Simulation summary

Task: estimate the rev-vdW-DF2 result for HfZrO$_4$ (P$\bar{4}$m2) (-1.5% biaxial strain in the (001) plane) (remark: without LO-TO splitting).
Answer: highest optical phonon frequency at Γ 693 cm^-1